Computed values

r2SCAN meta-GGA predicts that Cu substituting for Au in TiAu4 (space group C2/m) (1 in 24) (remark: doubtful: it includes the strain energy of another functional's geometry) has a substitution energy of 0.2 eV. GGA-PBEsol gives Ca$_{3}$Pb (space group Pm$\bar{3}$m, no. 221) (remark: doubtful) a density of states within about 0.4 eV of the Fermi level of 0.370 states/eV per atom. PET-OMat-S (machine-learned potential) gives BiSb$_{3}$SeTe$_{5}$ (space group Cm, no. 8) a formation energy of -0.2 eV per atom. GGA-PBEsol gives the (100) surface of PbGeSSe (space group Pmn21) (8.0 Å film) a mean distance to the nearest neighbour of 2.581 Å, a distance between the film's outermost nuclei of 6.295 Å and a shortest distance between two atoms of 2.387 Å.